With r2SCAN meta-GGA, we obtain for Pt₃Bi₂Se₂ (space group #199) a volume of 22.8 Å³/atom. With r2SCAN meta-GGA, we obtain for Ca₅TaN₅ (space group #57) a volume of 16.2 Å³/atom. With r2SCAN meta-GGA, we obtain for Rh₂CrIn (space group #139) a volume of 15.2 Å³/atom. With r2SCAN+U, we obtain for Cs₂LaNp₃O₁₂ (space group #12) a volume of 19.4 Å³/atom. With r2SCAN meta-GGA, we obtain for Ta₈Nb₅ (space group #2) a volume of 18.0 Å³/atom. With r2SCAN+rVV10, we obtain for Na₂Ge(OH)₆ (space group #148) a volume of 8.3 Å³/atom. Calculations on Ti4V3Mo4 (space group C2/m) with r2SCAN meta-GGA yield a volume of 15.4 Å³/atom. With r2SCAN+rVV10, we obtain for Rb₃Ho₃US₈ (space group #166) a volume of 28.4 Å³/atom. Calculations on YHf (space group #187) with r2SCAN meta-GGA yield a volume of 26.7 Å³/atom. Calculations on Cs3Sr2Cl7 (space group I4/mmm) with r2SCAN+rVV10 yield a volume of 37.0 Å³/atom. With r2SCAN meta-GGA, we obtain for Hf4ZrCo5 (space group P4/mmm) a volume of 16.0 Å³/atom. With r2SCAN+rVV10, we obtain for Ca3Mg2Cu2Sb4 (space group P-3m1) a volume of 25.1 Å³/atom.